Calculated properties

Q: What does DFT (r2SCAN) give for Al1 Au3 Sn4 Sr2 (P4̄m2, No. 115)?
A: The n(Sn 5p) per atom summed over filled states is 3.2 and the centroid of the occupied Sn 5p PDOS (EF = 0) is -3.15 eV.

Task: estimate the DFT (r2SCAN) result for Cr2 Ho1 Na1 O8 (I4̄m2, No. 119).
Answer: shortest Cr–O distance 1.64 Å, shortest Ho–O distance 2.30 Å and shortest Na–O distance 2.35 Å